Calculated properties

Zn2CoSn (space group P63/mmc) by r2SCAN -> density of states within about 0.2 eV of the Fermi energy 0.334 states/eV per atom, isotropic shear modulus μ (Hill approximation) 39.73 GPa, E_VRH 106.6 GPa, elastic stiffness constant C11 193.2 GPa, elastic stiffness constant C12 143.5 GPa, elastic stiffness constant C13 40.43 GPa
Ca1 La2 Zn3 (space group P4/mmm, no. 123) by r2SCAN+SOC -> density of states within about 0.2 eV of the Fermi energy 0.757 states/eV per atom